{"formula": "NiAg2CuIr3", "sg": "Cm, monoclinic", "xc": "MACE-MPA-0 (machine-learned potential)", "Hill-averaged shear modulus GH [GPa]": 63.45, "Young's modulus E in the Hill approximation [GPa]": 171.8, "Γ-point frequency of the computational cell's topmost phonon branch [cm^-1]": 208.5, "ΔH_mix relative to NiAg2Cu4 (Cm) and NiAg2Ir4 (Cm) [meV atom⁻¹]": 35.86, "ν_VRH": 0.354, "isotropic aggregate VP [km/s]": 4.314}
{"formula": "IrB2", "sg": "Pmmn", "xc": "MACE-MPA-0 (machine-learned potential)", "remark": "doubtful: it relaxed to a cell whose proportions differ from the given one's by over 8%", "Hill-averaged shear modulus GH [GPa]": 122.6, "Young's modulus E in the Hill approximation [GPa]": 321.7, "ν_VRH": 0.312, "isotropic aggregate VP [km/s]": 5.969, "transverse sound velocity vt of the polycrystalline aggregate [km/s]": 3.121, "elastic Debye temperature θD [K]": 492.5}
{"formula": "Sc2AsSb", "sg": "R-3m, rhombohedral", "xc": "PET-OMat-S (machine-learned potential)", "Hill-averaged shear modulus GH [GPa]": 38.58, "Young's modulus E in the Hill approximation [GPa]": 98.48, "second-order elastic constant C11 [GPa]": 118.6, "second-order elastic constant C12 [GPa]": 41.62, "second-order elastic constant C13 [GPa]": 57.68, "second-order elastic constant C33 [GPa]": 110.1}
{"formula": "Mg6Sc6Zr2Ti", "sg": "Fmmm, orthorhombic", "xc": "SevenNet-0 (machine-learned potential)", "Hill-averaged shear modulus GH [GPa]": 13.40, "Young's modulus E in the Hill approximation [GPa]": 37.37, "Γ-point frequency of the computational cell's topmost phonon branch [cm^-1]": 219.4, "ν_VRH": 0.394, "isotropic aggregate VP [km/s]": 4.980, "transverse sound velocity vt of the polycrystalline aggregate [km/s]": 2.082}
{"formula": "Cd2HgSTe2", "sg": "I-4m2, tetragonal", "xc": "DFT-r2SCAN", "Hill-averaged shear modulus GH [GPa]": 14.63, "Young's modulus E in the Hill approximation [GPa]": 39.68, "second-order elastic constant C11 [GPa]": 72.11, "second-order elastic constant C12 [GPa]": 28.37, "second-order elastic constant C13 [GPa]": 40.10, "second-order elastic constant C33 [GPa]": 54.19}
{"formula": "IrAlF6", "sg": "R-3", "xc": "DFT-PBEsol", "Hill-averaged shear modulus GH [GPa]": 40.48, "Young's modulus E in the Hill approximation [GPa]": 94.46, "second-order elastic constant C11 [GPa]": 92.48, "second-order elastic constant C12 [GPa]": -4.44, "second-order elastic constant C13 [GPa]": 42.26}
{"formula": "La2Cu4AsP3", "sg": "Amm2, orthorhombic", "xc": "MACE-MPA-0 (machine-learned potential)", "Hill-averaged shear modulus GH [GPa]": 36.71, "Young's modulus E in the Hill approximation [GPa]": 96.90, "Γ-point frequency of the computational cell's topmost phonon branch [cm^-1]": 270.0, "ΔH_mix relative to LaCu2P2 (I4/mmm) and LaCu2As2 (I4/mmm) [meV atom⁻¹]": -2.395, "ν_VRH": 0.320, "isotropic aggregate VP [km/s]": 4.563}
{"formula": "Li4Al3GaSe8", "sg": "I-4m2", "xc": "PET-MAD-S 1.6 (machine-learned potential)", "Hill-averaged shear modulus GH [GPa]": 21.39, "Young's modulus E in the Hill approximation [GPa]": 54.69, "Γ-point frequency of the computational cell's topmost phonon branch [cm^-1]": 424.9, "ΔH_mix relative to LiGaSe2 (P-4m2) and LiAlSe2 (P-4m2) [meV atom⁻¹]": 0.170, "ν_VRH": 0.279, "isotropic aggregate VP [km/s]": 4.363}
{"formula": "BaSrCo3O5", "sg": "Imm2, orthorhombic", "xc": "PET-OMat-S (machine-learned potential)", "Hill-averaged shear modulus GH [GPa]": 47.40, "Young's modulus E in the Hill approximation [GPa]": 123.6, "Γ-point frequency of the computational cell's topmost phonon branch [cm^-1]": 560.3, "ΔH_mix relative to Sr2Co3O5 (Immm) and Ba2Co3O5 (Immm) [meV atom⁻¹]": 0.695, "ν_VRH": 0.304, "isotropic aggregate VP [km/s]": 5.403}
{"formula": "BaPdO3", "sg": "P63mc, hexagonal", "xc": "SevenNet-0 (machine-learned potential)", "Hill-averaged shear modulus GH [GPa]": 22.76, "Young's modulus E in the Hill approximation [GPa]": 59.42, "second-order elastic constant C11 [GPa]": 101.3, "second-order elastic constant C12 [GPa]": 41.13, "second-order elastic constant C13 [GPa]": 23.22, "second-order elastic constant C33 [GPa]": 84.88}
{"formula": "LiCdInTe2Se", "sg": "P1", "xc": "DFT-HSE06", "Hill-averaged shear modulus GH [GPa]": 13.77, "Young's modulus E in the Hill approximation [GPa]": 35.85, "ΔH_mix relative to LiCdInSe3 (Cm) and LiCdInTe3 (Cm) [meV atom⁻¹]": -6.577, "ν_VRH": 0.301, "isotropic aggregate VP [km/s]": 3.113, "transverse sound velocity vt of the polycrystalline aggregate [km/s]": 1.660}
{"formula": "Mg5Au4Ge", "sg": "P4/mmm", "xc": "MACE-MPA-0 (machine-learned potential)", "Hill-averaged shear modulus GH [GPa]": 22.31, "Young's modulus E in the Hill approximation [GPa]": 60.18, "second-order elastic constant C11 [GPa]": 85.65, "second-order elastic constant C12 [GPa]": 58.96, "second-order elastic constant C13 [GPa]": 59.19, "second-order elastic constant C33 [GPa]": 73.59}
{"formula": "Sc3AsS", "sg": "P21/m, monoclinic", "xc": "PET-MAD-S 1.6 (machine-learned potential)", "Hill-averaged shear modulus GH [GPa]": 55.56, "Young's modulus E in the Hill approximation [GPa]": 134.8, "Γ-point frequency of the computational cell's topmost phonon branch [cm^-1]": 360.4, "ν_VRH": 0.213, "isotropic aggregate VP [km/s]": 6.218, "transverse sound velocity vt of the polycrystalline aggregate [km/s]": 3.753}
{"formula": "body-centered cubic W", "xc": "SevenNet-0 (machine-learned potential)", "Hill-averaged shear modulus GH [GPa]": 31.35, "Young's modulus E in the Hill approximation [GPa]": 90.88, "second-order elastic constant C11 [GPa]": 366.9, "second-order elastic constant C12 [GPa]": 267.1, "second-order elastic constant C44 [GPa]": 22.75, "ν_VRH": 0.450, "observed": "shear modulus 161 GPa (polycrystal, 293 K), Young's modulus 410 GPa (bcc, 293 K), C11 501 GPa (cubic, single crystal, 293 K), C12 203 GPa (cubic, single crystal, 298 K), C44 157 GPa (bcc, single crystal), Poisson's ratio 0.28 (wire)"}
{"formula": "HgZn3Se4", "sg": "Pmn21, orthorhombic", "xc": "DFT-PBEsol", "Hill-averaged shear modulus GH [GPa]": 23.80, "Young's modulus E in the Hill approximation [GPa]": 63.18, "ν_VRH": 0.327}
{"formula": "1T-ZrS2", "xc": "r2SCAN+D3(BJ)", "Hill-averaged shear modulus GH [GPa]": 25.94, "Young's modulus E in the Hill approximation [GPa]": 63.36, "second-order elastic constant C11 [GPa]": 143.2, "second-order elastic constant C12 [GPa]": 28.22, "second-order elastic constant C13 [GPa]": 8.37, "second-order elastic constant C33 [GPa]": 37.94}
{"formula": "chalcopyrite ZnGeSb2", "sg": "I-42d, tetragonal", "xc": "DFT-PBEsol", "Hill-averaged shear modulus GH [GPa]": 27.69, "Young's modulus E in the Hill approximation [GPa]": 70.59, "second-order elastic constant C11 [GPa]": 77.87, "second-order elastic constant C12 [GPa]": 39.51, "second-order elastic constant C13 [GPa]": 39.35, "second-order elastic constant C33 [GPa]": 77.48}
{"formula": "MgSc7Rh2Ag6", "sg": "I4mm, tetragonal", "xc": "PET-MAD-S 1.6 (machine-learned potential)", "Hill-averaged shear modulus GH [GPa]": 34.63, "Young's modulus E in the Hill approximation [GPa]": 91.70, "Γ-point frequency of the computational cell's topmost phonon branch [cm^-1]": 264.2, "ΔH_mix relative to Sc4RhAg3 (P4/mmm) and Mg4RhAg3 (P4/mmm) [meV atom⁻¹]": 9.264, "ν_VRH": 0.324, "isotropic aggregate VP [km/s]": 4.501}
{"formula": "Ba2Mg3Pt2", "sg": "C2/m, monoclinic", "xc": "MACE-MPA-0 (machine-learned potential)", "Hill-averaged shear modulus GH [GPa]": 22.73, "Young's modulus E in the Hill approximation [GPa]": 57.06, "ν_VRH": 0.255, "isotropic aggregate VP [km/s]": 3.269, "transverse sound velocity vt of the polycrystalline aggregate [km/s]": 1.874, "elastic Debye temperature θD [K]": 206.5}
{"formula": "Hf2TaNi", "sg": "P4/mmm", "xc": "PET-OMat-S (machine-learned potential)", "Hill-averaged shear modulus GH [GPa]": 57.24, "Young's modulus E in the Hill approximation [GPa]": 151.8, "second-order elastic constant C11 [GPa]": 230.1, "second-order elastic constant C12 [GPa]": 115.0, "second-order elastic constant C13 [GPa]": 108.4, "second-order elastic constant C33 [GPa]": 189.5}
{"formula": "Ca5Au4In", "sg": "P4/mmm, tetragonal", "xc": "PET-OMAD-S (machine-learned potential)", "Hill-averaged shear modulus GH [GPa]": 23.91, "Young's modulus E in the Hill approximation [GPa]": 61.81, "second-order elastic constant C11 [GPa]": 74.59, "second-order elastic constant C12 [GPa]": 35.93, "second-order elastic constant C13 [GPa]": 39.40, "second-order elastic constant C33 [GPa]": 68.09}
{"formula": "LaY5Sb4As2", "sg": "P1, triclinic", "xc": "PET-OMAD-S (machine-learned potential)", "Hill-averaged shear modulus GH [GPa]": 33.31, "Young's modulus E in the Hill approximation [GPa]": 85.14, "Γ-point frequency of the computational cell's topmost phonon branch [cm^-1]": 179.2, "ΔH_mix relative to LaY5Sb6 (C2/m) and LaY5As6 (C2/m) [meV atom⁻¹]": 19.64, "ν_VRH": 0.278, "isotropic aggregate VP [km/s]": 4.225}
{"formula": "Fe8Pt6CoPd", "sg": "P-1, triclinic", "xc": "EAM (force field)", "Hill-averaged shear modulus GH [GPa]": 52.82, "Young's modulus E in the Hill approximation [GPa]": 145.6, "Γ-point frequency of the computational cell's topmost phonon branch [cm^-1]": 248.3, "ΔH_mix relative to Fe4Pt3Co (C2/m) and Fe4Pt3Pd (C2/m) [meV atom⁻¹]": 1.721, "ν_VRH": 0.378, "isotropic aggregate VP [km/s]": 4.288}
{"formula": "Li6Nb2O7", "sg": "P-1, triclinic", "xc": "DFT-PBEsol", "Hill-averaged shear modulus GH [GPa]": 65.02, "Young's modulus E in the Hill approximation [GPa]": 160.7, "ν_VRH": 0.235}
{"formula": "BaSr3Ir4", "sg": "Pm, monoclinic", "xc": "PET-OMat-S (machine-learned potential)", "Hill-averaged shear modulus GH [GPa]": 20.23, "Young's modulus E in the Hill approximation [GPa]": 54.15, "Γ-point frequency of the computational cell's topmost phonon branch [cm^-1]": 257.5, "ΔH_mix relative to BaIr (Pnma) and SrIr (Pnma) [meV atom⁻¹]": 7.594, "ν_VRH": 0.339, "isotropic aggregate VP [km/s]": 3.161}
{"formula": "SrMg3SnN4", "sg": "Cm, monoclinic", "xc": "DFT-PBEsol", "Hill-averaged shear modulus GH [GPa]": 49.10, "Young's modulus E in the Hill approximation [GPa]": 126.9, "ν_VRH": 0.293, "isotropic aggregate VP [km/s]": 6.173, "transverse sound velocity vt of the polycrystalline aggregate [km/s]": 3.342}
{"formula": "TiW5PtAl", "sg": "Pmm2, orthorhombic", "xc": "EAM (force field)", "Hill-averaged shear modulus GH [GPa]": 105.1, "Young's modulus E in the Hill approximation [GPa]": 277.6, "Γ-point frequency of the computational cell's topmost phonon branch [cm^-1]": 395.2, "ν_VRH": 0.321, "isotropic aggregate VP [km/s]": 5.213, "transverse sound velocity vt of the polycrystalline aggregate [km/s]": 2.679}
{"formula": "GeSi3C3Sn", "sg": "Amm2, orthorhombic", "xc": "PET-OMat-S (machine-learned potential)", "Hill-averaged shear modulus GH [GPa]": 88.15, "Young's modulus E in the Hill approximation [GPa]": 216.1, "ν_VRH": 0.226, "empirical-model Hv [GPa]": 13.31, "isotropic aggregate VP [km/s]": 7.411, "transverse sound velocity vt of the polycrystalline aggregate [km/s]": 4.411}
{"formula": "MgPb2S3", "sg": "Immm, orthorhombic", "xc": "MACE-MPA-0 (machine-learned potential)", "Hill-averaged shear modulus GH [GPa]": 15.59, "Young's modulus E in the Hill approximation [GPa]": 42.59, "ν_VRH": 0.366, "isotropic aggregate VP [km/s]": 3.464, "transverse sound velocity vt of the polycrystalline aggregate [km/s]": 1.592, "elastic Debye temperature θD [K]": 185.0}
{"formula": "Zr4PdAg", "sg": "P4/mmm, tetragonal", "xc": "EAM (force field)", "Hill-averaged shear modulus GH [GPa]": 25.68, "Young's modulus E in the Hill approximation [GPa]": 71.93, "second-order elastic constant C11 [GPa]": 129.9, "second-order elastic constant C12 [GPa]": 109.4, "second-order elastic constant C13 [GPa]": 121.1, "second-order elastic constant C33 [GPa]": 133.5}
{"formula": "Sr3Pd6Sn3As2P", "sg": "Fmm2, orthorhombic", "xc": "PET-MAD-S 1.6 (machine-learned potential)", "Hill-averaged shear modulus GH [GPa]": 22.63, "Young's modulus E in the Hill approximation [GPa]": 61.67, "Γ-point frequency of the computational cell's topmost phonon branch [cm^-1]": 259.3, "ΔH_mix relative to SrPd2SnP (I4mm) and SrPd2SnAs (I4mm) [meV atom⁻¹]": -2.407, "ν_VRH": 0.363, "isotropic aggregate VP [km/s]": 3.766}
{"formula": "Mn6Fe3Co2Ge", "sg": "Cmmm, orthorhombic", "xc": "PET-OMat-S (machine-learned potential)", "Hill-averaged shear modulus GH [GPa]": 84.26, "Young's modulus E in the Hill approximation [GPa]": 207.9, "Γ-point frequency of the computational cell's topmost phonon branch [cm^-1]": 303.2, "ΔH_mix relative to Mn6Co5Ge (Cmmm) and Mn6Fe5Ge (Cmmm) [meV atom⁻¹]": -1.934, "ν_VRH": 0.234, "isotropic aggregate VP [km/s]": 5.465}